Relaxed structures from a DFT study of these cases:
- a Si vacancy with added 2 H near the interface of SiO2 on Si0.75Ge0.25(001) strained to Si
- a Si vacancy near the interface of SiO2 on Si0.75Ge0.25(001) strained to Si

They can include metastable forms and reference structures, such as a clean host or a free molecule. Learned potentials proposed many of the starting structures, and made any amorphous part.

A periodic cell (Ge20H8O69Si112, charge +1, net moment 1 μB), relaxed in r2SCAN:
209
Lattice="10.8886 0 0 0 10.8886 0 0.5327 0.1803 30.2467" pbc="T T T"
O 2.843 8.16 0.161
O 8.357 2.668 0.258
Si 4.445 4.093 0.626
Si 1.687 7.065 0.596
Si 3.961 9.287 0.621
Si 1.308 1.232 0.697
Si 7.484 7.33 0.743
Si 9.167 9.067 0.731
Si 7.272 1.531 0.76
Si 9.479 3.735 0.83
Si 2.852 5.38 1.85
Si 5.614 8.161 1.927
Si 8.35 5.479 1.961
Si 0.12 8.164 1.97
Si 2.848 10.884 1.974
Si 5.707 2.733 2.058
Si 8.318 10.805 2.095
Si 0.086 2.563 2.173
Si 4.242 6.737 3.249
Si 4.245 1.354 3.318
Si 1.542 4.021 3.306
Si 1.502 9.506 3.341
Si 7.035 4.104 3.391
Si 9.732 6.749 3.368
Si 6.884 9.497 3.398
Si 9.648 1.232 3.505
Si 2.905 2.705 4.712
Ge 5.57 5.405 4.742
Si 2.907 8.122 4.661
Si 8.329 8.128 4.708
Si 8.344 2.703 4.782
Ge 0.174 5.346 4.756
Ge 0.153 10.77 4.844
Ge 5.538 10.856 4.786
Si 4.227 4.026 6.137
Ge 1.563 6.775 6.112
Ge 6.986 6.78 6.145
Si 4.197 9.444 6.145
Ge 1.554 1.335 6.15
Ge 6.969 1.344 6.165
Si 9.71 3.982 6.182
Si 9.645 9.413 6.179
Si 5.582 2.698 7.535
Si 2.892 5.386 7.526
Si 8.358 5.367 7.518
Si 0.153 8.092 7.532
Si 5.59 8.135 7.544
Si 2.874 10.808 7.543
Si 8.325 10.81 7.545
Si 0.158 2.634 7.592
Si 9.681 1.23 8.947
Si 4.221 1.323 8.855
Si 1.545 4.014 8.886
Si 7.005 4.006 8.865
Si 9.696 6.731 8.882
Si 4.224 6.766 8.884
Si 1.509 9.441 8.899
Si 6.971 9.472 8.915
Ge 5.608 5.367 10.228
Si 8.332 2.64 10.267
Si 2.908 2.672 10.257
Ge 11.055 5.36 10.287
Si 2.893 8.14 10.286
Si 8.359 8.094 10.256
Ge 5.556 10.854 10.269
Ge 11.014 10.691 10.395
Si 4.302 3.983 11.629
Si 9.68 3.972 11.64
Ge 6.958 6.776 11.639
Ge 1.556 1.305 11.661
Ge 6.942 1.324 11.705
Ge 1.589 6.726 11.703
Si 4.193 9.525 11.685
Si 9.677 9.219 11.834
Si 11.077 2.677 13.023
Si 8.26 5.291 12.955
Si 3.056 5.369 13.008
Si 5.596 8.203 12.993
Si 8.28 10.726 12.998
Si 5.556 2.709 13.148
Si 2.875 10.868 13.137
Si 11.085 7.797 13.311
H 9.142 6.156 13.772
Si 9.62 1.262 14.214
Si 1.638 4.062 14.301
Si 4.311 6.875 14.373
Si 1.466 9.428 14.379
Si 6.87 9.532 14.443
Si 6.951 4.104 14.467
Si 4.164 1.416 14.558
Ge 0.362 5.739 15.373
H 9.004 7.294 15.387
Si 8.426 2.706 15.629
Si 10.903 10.789 15.611
Si 2.936 8.24 15.727
Ge 5.81 5.748 15.848
Ge 5.629 0.1 15.911
Si 3.028 3.017 15.953
Si 8.138 8.328 15.994
O 0.95 1.067 16.283
Si 10.104 3.973 16.65
Si 1.855 6.659 17.035
Si 7.356 1.272 17.146
Si 4.221 4.644 17.089
Si 4.016 9.716 17.136
Si 9.41 9.843 17.149
Si 0.707 2.245 17.378
O 2.265 2.731 17.43
O 3.009 5.638 17.598
Ge 6.847 7.206 17.603
O 8.417 0.151 17.697
H 3.013 10.652 17.721
H 9.576 4.513 17.912
O 1.034 7.207 18.324
O 6.786 2.106 18.416
O 5.016 4.08 18.39
O 10.015 9.055 18.448
O 10.987 1.523 18.693
Si 5.296 8.622 18.705
Si 6.322 3.48 19.131
Si 10.637 7.725 19.148
O 7.576 4.516 19.184
O 9.561 6.509 19.23
Si 7.996 6.08 19.429
O 5.962 9.884 19.537
O 4.679 7.614 19.843
Si 10.845 1.385 20.303
O 5.846 3.149 20.62
O 11.124 8.203 20.612
O 9.281 1.313 20.759
O 0.649 10.88 20.804
O 0.656 2.704 20.881
O 4.623 0.843 21.022
O 7.715 6.383 21.005
Si 5.635 10.474 21.019
O 3.247 3.05 21.219
Si 4.692 2.401 21.465
Si 4.544 7.747 21.459
Si 10.94 9.538 21.513
O 1.579 5.052 21.634
O 7.02 10.995 21.641
O 9.348 9.778 21.743
Si 1.773 3.43 21.783
O 3.021 7.365 21.813
Si 8.592 0.319 21.851
O 4.94 9.271 21.863
O 5.508 6.734 22.261
Si 7.004 6.157 22.448
Si 2.289 6.15 22.587
O 6.978 4.591 22.883
O 0.768 9.289 22.934
O 5.173 2.582 23.002
O 8.79 0.936 23.325
O 1.513 2.885 23.278
O 3.419 5.303 23.381
O 7.732 6.999 23.623
O 1.264 6.787 23.652
Si 6.193 3.529 23.833
H 1.987 3.264 24.025
Si 0.65 8.205 24.13
O 10.004 7.934 24.496
Si 8.078 1.208 24.742
O 7.196 2.564 24.653
O 5.335 4.398 24.9
Si 3.902 5.134 24.901
Si 8.617 7.283 24.945
O 7.16 10.806 25.152
O 1.413 8.768 25.422
O 2.753 4.178 25.546
O 4.009 6.576 25.605
O 8.839 5.873 25.736
O 9.274 1.444 25.806
O 7.93 8.366 25.942
O 5.412 8.837 25.971
Si 6.861 9.562 26.156
H 2.883 10.687 26.166
O 0.747 2.669 26.395
Si 2.154 9.51 26.647
Si 4.506 7.68 26.678
Si 2.021 3.555 26.84
Si 10.139 2.251 26.894
O 9.37 3.647 27.228
Si 8.985 5.228 27.213
O 3.208 8.433 27.292
O 3.097 2.62 27.601
O 5.264 4.169 27.654
O 1.057 9.99 27.744
O 6.92 10.19 27.657
O 1.605 4.792 27.786
O 5.351 6.858 27.808
O 5.37 1.459 27.974
O 7.578 5.403 27.983
O 10.162 6.053 27.995
O 10.332 1.223 28.147
Si 4.559 2.828 28.249
Si 6.008 5.464 28.315
Si 6.149 0.24 28.715
Si 0.583 5.524 28.791
Si 11.01 10.779 28.792
O 9.916 9.741 29.41
O 1.405 6.712 29.521
O 5.099 10.201 29.538
H 7.739 7.275 29.556
O 7.221 0.928 29.707
O 4.431 3.112 29.845
O 10.957 4.427 29.857
O 5.81 5.346 29.934
H 2.38 2.357 29.966
O 0.968 0.31 30.107

A periodic cell (Ge20H8O69Si112, charge +2), relaxed in r2SCAN:
209
Lattice="10.8886 0 0 0 10.8886 0 0.5327 0.1803 30.2467" pbc="T T T"
O 2.851 8.196 0.153
O 8.371 2.707 0.257
Si 4.448 4.112 0.606
Si 1.69 7.1 0.561
Si 3.972 9.321 0.607
Si 1.311 1.27 0.676
Si 7.289 1.562 0.737
Si 7.492 7.363 0.739
Si 9.176 9.099 0.717
Si 9.49 3.779 0.822
Si 2.859 5.416 1.833
Si 5.625 8.2 1.927
Si 2.861 0.041 1.96
Si 5.723 2.769 2.045
Si 8.366 5.523 1.972
Si 0.134 8.209 1.955
Si 8.34 10.846 2.085
Si 0.105 2.608 2.167
Si 4.249 6.775 3.233
Si 4.261 1.401 3.302
Si 1.556 4.072 3.297
Si 1.516 9.55 3.321
Si 7.043 4.144 3.38
Si 9.757 6.809 3.362
Si 6.902 9.547 3.387
Si 9.663 1.28 3.491
Si 2.93 2.762 4.708
Ge 5.585 5.456 4.738
Si 2.923 8.17 4.655
Si 8.351 8.189 4.71
Ge 5.562 0.028 4.779
Si 8.36 2.755 4.783
Ge 0.207 5.418 4.754
Ge 0.171 10.819 4.835
Ge 1.57 1.394 6.126
Si 4.255 4.078 6.142
Ge 1.612 6.82 6.132
Ge 7.003 6.837 6.129
Si 4.217 9.499 6.119
Ge 6.986 1.401 6.17
Si 9.722 4.071 6.151
Si 9.667 9.477 6.182
Si 0.186 2.743 7.542
Si 8.365 5.43 7.524
Si 0.177 8.141 7.53
Si 5.609 8.197 7.526
Si 2.906 10.876 7.52
Si 5.612 2.766 7.563
Si 2.961 5.445 7.573
Si 8.347 10.883 7.567
Si 4.243 1.38 8.855
Si 9.697 1.4 8.887
Si 1.576 4.069 8.885
Si 7.023 4.088 8.908
Si 4.336 6.819 8.934
Si 9.709 6.787 8.878
Si 1.55 9.502 8.854
Si 6.968 9.519 8.905
Si 8.352 8.142 10.248
Ge 11.067 10.886 10.236
Si 2.953 2.746 10.274
Si 8.356 2.748 10.321
Ge 11.056 5.392 10.283
Si 2.939 8.194 10.252
Ge 5.573 10.912 10.283
Ge 5.735 5.46 10.391
Ge 1.616 1.333 11.632
Ge 1.595 6.798 11.62
Si 9.638 9.547 11.566
Ge 6.926 1.426 11.71
Si 9.736 4.035 11.732
Si 4.291 4.08 11.69
Si 4.237 9.536 11.681
Ge 7.224 6.793 11.879
Si 11.052 8.223 12.849
Si 11.096 2.621 13.019
Si 5.626 8.195 13.018
Si 8.242 10.81 12.992
Si 2.932 5.413 13.059
Si 2.912 10.894 13.131
Si 5.589 2.807 13.188
Si 8.672 5.358 13.386
H 10.164 7.366 13.677
Si 9.59 1.289 14.253
Si 1.539 4.012 14.346
Si 1.41 9.494 14.297
Si 4.267 6.881 14.352
Si 6.856 9.557 14.446
Si 4.196 1.435 14.55
Si 7.017 4.162 14.554
H 9.074 7.407 15.413
Ge 10.795 5.336 15.457
Si 2.772 8.171 15.631
Si 10.838 10.751 15.627
Si 8.338 2.617 15.732
Si 2.991 2.956 15.944
Ge 5.73 5.752 15.876
Ge 5.528 10.913 15.939
Si 8.104 8.357 16.012
O 1.008 0.924 16.287
Si 10.043 3.637 16.946
Si 1.583 6.596 16.886
Si 4.079 4.647 17.061
Si 3.859 9.613 17.095
Si 7.207 1.212 17.194
Si 9.323 9.864 17.223
O 2.298 2.604 17.438
O 2.762 5.582 17.422
Si 0.773 2.024 17.46
Ge 6.784 7.21 17.581
H 2.893 10.565 17.707
O 8.324 0.161 17.778
O 0.881 7.218 18.204
H 9.6 4.135 18.26
O 6.59 2.122 18.387
O 4.843 4.141 18.407
O 9.906 9.064 18.522
Si 5.185 8.571 18.67
O 11.156 1.226 18.764
Si 6.159 3.504 19.114
O 7.427 4.527 19.131
Si 10.541 7.696 19.138
O 9.475 6.467 19.171
Si 7.909 6.066 19.408
O 5.834 9.851 19.478
O 4.59 7.549 19.804
Si 10.882 1.216 20.364
O 5.731 3.171 20.613
O 11.089 8.101 20.601
O 9.293 1.128 20.713
O 0.605 2.592 20.913
O 0.69 10.753 20.943
O 4.634 0.803 21.042
O 7.681 6.362 20.99
Si 5.593 10.401 20.996
O 3.18 2.938 21.293
Si 4.472 7.676 21.427
Si 4.655 2.355 21.498
Si 10.945 9.396 21.577
O 7.022 10.826 21.585
O 1.531 4.954 21.665
Si 8.583 0.184 21.839
Si 1.704 3.332 21.831
O 2.958 7.272 21.802
O 4.868 9.202 21.821
O 9.358 9.649 21.824
O 5.456 6.671 22.21
Si 6.957 6.123 22.428
Si 2.273 6.045 22.602
O 6.965 4.556 22.853
O 5.189 2.53 23.016
O 0.799 9.111 22.973
O 8.751 0.891 23.276
O 1.421 2.817 23.332
O 3.444 5.217 23.356
O 7.64 6.974 23.623
O 1.292 6.645 23.732
Si 6.206 3.497 23.828
H 1.911 3.199 24.068
Si 0.633 8.051 24.179
O 9.971 7.785 24.448
O 7.229 2.552 24.645
Si 8.1 1.188 24.715
O 5.356 4.365 24.902
Si 3.926 5.105 24.883
Si 8.559 7.224 24.929
O 7.183 10.798 25.154
O 1.312 8.627 25.512
O 2.773 4.177 25.556
O 4.044 6.565 25.555
O 9.324 1.431 25.748
O 8.747 5.815 25.728
O 7.94 8.348 25.928
O 5.425 8.84 25.953
H 2.826 10.592 26.041
Si 6.878 9.55 26.147
O 0.765 2.683 26.4
Si 4.529 7.665 26.639
Si 2.136 9.443 26.633
Si 2.045 3.556 26.848
Si 10.155 2.239 26.862
O 9.363 3.616 27.219
Si 8.978 5.195 27.201
O 3.229 8.401 27.271
O 3.117 2.611 27.604
O 5.285 4.168 27.652
O 6.942 10.177 27.653
O 1.647 4.789 27.81
O 5.388 6.851 27.766
O 1.114 9.987 27.775
O 10.186 6.036 27.924
O 5.403 1.466 27.961
O 7.609 5.381 28.039
O 10.343 1.207 28.114
Si 4.581 2.827 28.24
Si 6.027 5.465 28.305
Si 6.18 0.247 28.697
Si 0.597 5.547 28.759
Si 11.033 10.785 28.779
O 9.932 9.749 29.397
O 1.399 6.754 29.492
O 5.123 10.226 29.534
H 7.748 7.295 29.555
O 7.25 0.941 29.694
O 4.452 3.112 29.842
H 2.373 2.393 29.939
O 10.957 4.483 29.854
O 5.795 5.378 29.925
O 0.956 0.344 30.113

A periodic cell (Ge20H8O69Si112, charge +2), relaxed in r2SCAN:
209
Lattice="10.8886 0 0 0 10.8886 0 0.5327 0.1803 30.2467" pbc="T T T"
O 2.841 8.162 0.163
O 8.359 2.667 0.26
Si 4.442 4.093 0.608
Si 1.684 7.067 0.58
Si 3.961 9.29 0.608
Si 1.301 1.227 0.679
Si 7.271 1.53 0.744
Si 7.476 7.325 0.728
Si 9.16 9.064 0.712
Si 9.483 3.737 0.817
Si 2.852 5.381 1.847
Si 5.612 8.16 1.922
Si 8.345 5.479 1.955
Si 0.114 8.166 1.963
Si 2.845 10.886 1.966
Si 5.702 2.733 2.05
Si 8.319 10.803 2.09
Si 0.094 2.566 2.165
Si 4.239 6.74 3.239
Si 4.243 1.354 3.307
Si 1.542 4.024 3.299
Si 1.5 9.507 3.326
Si 7.031 4.103 3.378
Si 9.727 6.75 3.358
Si 6.883 9.498 3.389
Si 9.649 1.236 3.488
Si 2.902 2.705 4.712
Ge 5.569 5.41 4.739
Si 2.904 8.124 4.662
Si 8.326 8.129 4.71
Si 8.341 2.704 4.78
Ge 0.172 5.349 4.753
Ge 0.151 10.771 4.838
Ge 5.536 10.859 4.782
Ge 1.55 1.333 6.142
Si 4.227 4.029 6.128
Ge 1.56 6.774 6.107
Ge 6.983 6.78 6.141
Si 4.197 9.447 6.138
Ge 6.968 1.342 6.159
Si 9.709 3.984 6.174
Si 9.645 9.416 6.172
Si 5.58 2.701 7.536
Si 2.891 5.387 7.529
Si 8.357 5.367 7.522
Si 0.153 8.093 7.536
Si 5.586 8.138 7.548
Si 2.873 10.81 7.546
Si 8.324 10.812 7.548
Si 0.155 2.635 7.593
Si 9.681 1.231 8.945
Si 4.221 1.324 8.851
Si 1.546 4.012 8.881
Si 7.003 4.007 8.864
Si 9.695 6.732 8.88
Si 4.222 6.767 8.883
Si 1.511 9.44 8.896
Si 6.972 9.471 8.914
Ge 5.607 5.37 10.236
Si 8.33 2.64 10.273
Si 2.907 2.672 10.265
Ge 11.056 5.359 10.291
Si 2.889 8.14 10.299
Si 8.359 8.094 10.264
Ge 5.556 10.856 10.274
Ge 11.015 10.693 10.4
Si 4.3 3.985 11.631
Si 9.681 3.972 11.641
Ge 6.958 6.777 11.644
Ge 1.557 1.304 11.663
Ge 6.938 1.328 11.707
Ge 1.589 6.72 11.706
Si 4.194 9.527 11.688
Si 9.682 9.22 11.836
Si 11.078 2.677 13.034
Si 8.261 5.292 12.963
Si 3.056 5.369 13.024
Si 5.598 8.206 13.006
Si 8.279 10.727 13.004
Si 2.875 10.871 13.149
Si 5.555 2.714 13.16
Si 11.088 7.792 13.324
H 9.146 6.162 13.771
Si 9.621 1.261 14.217
Si 1.643 4.056 14.312
Si 4.314 6.875 14.382
Si 1.47 9.425 14.385
Si 6.953 4.105 14.476
Si 6.873 9.535 14.452
Si 4.165 1.417 14.566
Ge 0.37 5.732 15.393
H 9.007 7.301 15.374
Si 8.429 2.704 15.64
Si 10.907 10.789 15.622
Si 2.94 8.24 15.738
Ge 5.631 0.101 15.92
Ge 5.816 5.752 15.862
Si 3.034 3.016 15.97
Si 8.145 8.329 15.999
O 0.954 1.078 16.27
Si 10.106 3.968 16.663
Si 4.228 4.644 17.106
Si 1.861 6.662 17.053
Si 4.02 9.717 17.144
Si 7.357 1.271 17.159
Si 9.415 9.843 17.164
Si 0.711 2.237 17.389
O 2.268 2.727 17.44
O 3.013 5.637 17.606
Ge 6.86 7.206 17.613
O 8.416 0.147 17.701
H 3.017 10.653 17.727
H 9.581 4.519 17.921
O 1.038 7.212 18.334
O 6.785 2.108 18.421
O 5.025 4.085 18.403
O 10.017 9.051 18.456
O 10.987 1.498 18.688
Si 5.304 8.624 18.714
Si 6.329 3.48 19.146
O 7.585 4.514 19.188
O 9.567 6.506 19.235
Si 10.641 7.725 19.165
Si 8.006 6.074 19.444
O 5.963 9.89 19.536
O 4.682 7.613 19.84
Si 10.85 1.381 20.305
O 5.853 3.146 20.631
O 11.127 8.205 20.625
O 9.286 1.312 20.758
O 0.656 10.881 20.811
O 0.664 2.709 20.856
O 4.626 0.843 21.026
O 7.72 6.381 21.012
Si 5.638 10.476 21.025
O 3.252 3.053 21.215
Si 4.692 2.401 21.473
Si 4.544 7.745 21.459
Si 10.947 9.542 21.527
O 1.58 5.054 21.624
O 7.025 10.994 21.642
Si 1.774 3.432 21.771
O 3.019 7.366 21.807
O 9.355 9.782 21.754
Si 8.596 0.322 21.856
O 4.944 9.268 21.861
O 5.506 6.727 22.256
Si 7.001 6.154 22.454
Si 2.289 6.149 22.581
O 6.978 4.588 22.886
O 0.777 9.291 22.946
O 5.169 2.582 23.01
O 8.79 0.949 23.326
O 1.503 2.882 23.262
O 3.42 5.303 23.373
O 7.72 7.001 23.628
O 1.267 6.785 23.651
Si 6.191 3.53 23.839
H 1.98 3.252 24.011
Si 0.65 8.199 24.133
O 10.001 7.927 24.485
Si 8.075 1.21 24.742
O 7.192 2.566 24.664
O 5.334 4.404 24.903
Si 3.899 5.135 24.894
Si 8.615 7.281 24.943
O 7.16 10.804 25.145
O 1.401 8.753 25.437
O 2.751 4.176 25.536
O 3.999 6.576 25.604
O 8.836 5.871 25.734
O 9.267 1.439 25.813
O 7.935 8.365 25.945
O 5.414 8.834 25.961
Si 6.862 9.559 26.146
H 2.874 10.686 26.149
O 0.743 2.666 26.388
Si 2.155 9.509 26.643
Si 4.506 7.681 26.669
Si 2.017 3.554 26.827
Si 10.136 2.25 26.89
O 9.372 3.647 27.234
Si 8.982 5.226 27.208
O 3.215 8.44 27.293
O 3.091 2.62 27.595
O 6.918 10.187 27.65
O 5.26 4.169 27.652
O 1.602 4.79 27.777
O 5.351 6.86 27.803
O 1.07 9.994 27.754
O 5.368 1.461 27.971
O 7.577 5.399 27.986
O 10.155 6.055 27.996
O 10.335 1.228 28.151
Si 4.552 2.829 28.238
Si 6.005 5.466 28.303
Si 6.148 0.241 28.7
Si 0.582 5.526 28.775
Si 11.007 10.779 28.785
O 9.907 9.736 29.396
O 1.405 6.713 29.511
H 7.728 7.269 29.544
O 5.101 10.205 29.534
O 7.22 0.926 29.699
O 4.419 3.111 29.839
H 2.37 2.337 29.934
O 10.964 4.434 29.856
O 5.806 5.349 29.929
O 0.942 0.298 30.125

A periodic cell (Ge20H8O69Si112, charge +2), relaxed in r2SCAN:
209
Lattice="10.8886 0 0 0 10.8886 0 0.5327 0.1803 30.2467" pbc="T T T"
O 2.823 8.219 0.159
O 8.338 2.733 0.259
Si 4.41 4.126 0.606
Si 1.664 7.12 0.573
Si 3.951 9.337 0.616
Si 1.287 1.287 0.685
Si 7.261 1.58 0.739
Si 9.149 9.117 0.731
Si 9.456 3.803 0.832
Si 7.457 7.389 0.753
Si 2.825 5.433 1.838
Si 5.592 8.222 1.944
Si 2.837 0.061 1.966
Si 5.689 2.788 2.042
Si 8.328 5.548 1.981
Si 0.104 8.226 1.961
Si 8.305 10.868 2.09
Si 0.069 2.626 2.171
Si 4.208 6.797 3.248
Si 4.222 1.432 3.315
Si 1.513 4.097 3.309
Si 1.477 9.578 3.332
Si 6.999 4.169 3.389
Si 9.713 6.842 3.377
Si 6.862 9.577 3.4
Si 9.62 1.307 3.504
Si 2.889 2.791 4.718
Ge 5.54 5.476 4.748
Si 2.88 8.195 4.659
Si 8.311 8.229 4.723
Ge 5.521 0.055 4.786
Si 8.317 2.783 4.787
Ge 0.155 5.441 4.761
Ge 0.133 10.85 4.84
Ge 1.523 1.428 6.144
Ge 1.545 6.861 6.136
Ge 6.962 6.865 6.135
Si 4.167 9.533 6.128
Ge 6.933 1.441 6.181
Si 4.199 4.114 6.165
Si 9.671 4.097 6.171
Si 9.614 9.534 6.206
Si 8.312 5.458 7.535
Si 5.568 8.229 7.518
Si 11.007 8.187 7.535
Si 2.858 10.906 7.529
Si 8.3 0.063 7.591
Si 0.135 2.771 7.561
Si 5.562 2.794 7.572
Si 2.879 5.476 7.573
Si 4.184 1.42 8.873
Si 1.507 4.098 8.918
Si 6.963 4.123 8.93
Si 9.653 6.826 8.887
Si 4.244 6.875 8.902
Si 1.477 9.559 8.867
Si 6.918 9.569 8.899
Si 9.635 1.481 8.956
Si 2.874 8.243 10.233
Si 8.291 8.185 10.239
Ge 5.535 0.066 10.279
Si 2.885 2.767 10.298
Ge 10.99 5.44 10.307
Ge 5.588 5.467 10.33
Ge 11.001 10.929 10.265
Si 8.318 2.869 10.411
Ge 1.581 6.816 11.615
Si 9.611 9.538 11.591
Ge 1.5 1.421 11.688
Ge 6.903 1.442 11.727
Si 4.226 4.088 11.721
Si 4.13 9.626 11.651
Ge 6.975 6.88 11.751
Si 9.639 4.266 11.887
Si 11.029 8.189 12.86
Si 5.476 8.262 12.972
Si 8.225 10.805 12.996
Si 11.015 2.765 13.089
Si 2.887 5.433 13.088
Si 2.828 10.929 13.134
Si 5.551 2.797 13.188
Si 8.283 5.677 13.438
H 10.183 7.302 13.711
Si 9.57 1.312 14.259
Si 1.451 9.399 14.313
Si 4.243 6.881 14.378
Si 6.858 9.466 14.386
Si 4.168 1.421 14.543
Si 1.497 4.106 14.453
Si 6.957 4.126 14.604
Si 8.063 7.639 15.418
Si 10.922 10.766 15.509
Si 2.778 8.101 15.737
Si 8.376 2.623 15.783
Ge 10.96 5.422 15.847
Ge 5.71 5.729 15.888
H 9.305 8.579 15.903
Ge 5.544 10.859 15.888
Si 3.005 2.966 15.98
O 1.077 0.857 16.286
Si 7.259 1.079 17.133
Si 10.097 3.579 17.058
Si 3.949 9.559 17.105
Si 9.54 9.766 17.123
Si 4.178 4.573 17.151
Si 1.774 6.504 17.163
Si 0.812 1.944 17.468
O 2.324 2.556 17.468
Ge 6.998 7.139 17.516
O 8.277 10.691 17.509
O 2.997 5.559 17.725
H 3.05 10.491 17.841
O 5.039 3.884 18.34
H 9.68 3.863 18.442
O 9.906 8.806 18.35
O 6.815 1.896 18.471
O 1.107 7.193 18.478
Si 5.374 8.549 18.614
O 11.173 1.084 18.738
Si 6.333 3.311 19.122
O 7.558 4.384 19.126
O 9.607 6.309 19.21
Si 10.615 7.582 19.201
Si 8.024 5.924 19.399
O 5.939 9.853 19.441
O 4.816 7.489 19.735
Si 10.922 1.197 20.345
O 5.863 3.047 20.621
O 9.332 1.157 20.704
O 10.975 8.133 20.663
O 0.704 2.581 20.796
O 4.63 0.757 21.025
O 7.742 6.254 20.965
Si 5.637 10.39 20.958
O 0.7 10.748 20.977
O 3.27 2.964 21.224
Si 4.576 7.628 21.35
Si 4.71 2.311 21.485
O 1.584 4.949 21.591
Si 10.917 9.427 21.642
O 7.037 10.885 21.562
Si 1.779 3.33 21.746
O 3.043 7.232 21.666
O 4.944 9.158 21.753
Si 8.586 0.263 21.854
O 9.346 9.723 21.907
O 5.521 6.628 22.178
Si 7.013 6.065 22.416
Si 2.33 6.05 22.519
O 6.986 4.509 22.872
O 5.2 2.499 23.015
O 0.796 9.138 23.017
O 1.477 2.789 23.234
O 8.72 1.016 23.265
O 3.471 5.228 23.317
O 1.345 6.671 23.63
O 7.696 6.94 23.59
Si 6.191 3.478 23.852
H 1.906 3.192 23.996
Si 0.662 8.025 24.183
O 10.012 7.71 24.458
Si 8.09 1.212 24.735
O 7.186 2.553 24.721
O 5.324 4.362 24.893
Si 3.906 5.123 24.862
Si 8.576 7.198 24.926
O 7.208 10.786 25.129
O 2.729 4.221 25.526
O 4.037 6.584 25.529
O 1.34 8.563 25.529
O 8.715 5.795 25.74
O 9.326 1.436 25.753
O 7.957 8.349 25.894
O 5.441 8.835 25.931
H 2.794 10.579 26.029
Si 6.891 9.548 26.134
O 0.756 2.702 26.383
Si 4.541 7.668 26.625
Si 2.134 9.423 26.644
Si 2.034 3.58 26.833
Si 10.157 2.243 26.87
O 9.356 3.611 27.233
Si 8.97 5.19 27.219
O 3.254 8.41 27.277
O 3.121 2.632 27.56
O 5.301 4.163 27.646
O 6.935 10.187 27.636
O 5.402 6.843 27.737
O 1.639 4.792 27.822
O 1.1 9.962 27.776
O 10.186 6.042 27.91
O 5.378 1.46 27.963
O 10.36 1.205 28.109
O 7.613 5.379 28.072
Si 4.572 2.833 28.232
Si 6.026 5.463 28.311
Si 6.17 0.248 28.696
Si 0.586 5.559 28.768
Si 11.032 10.778 28.786
O 9.918 9.761 29.406
O 1.385 6.77 29.493
O 5.125 10.219 29.537
H 7.702 7.329 29.569
O 7.238 0.956 29.685
O 4.419 3.131 29.828
H 2.344 2.413 29.946
O 10.926 4.507 29.863
O 5.758 5.393 29.924
O 0.963 0.342 30.11
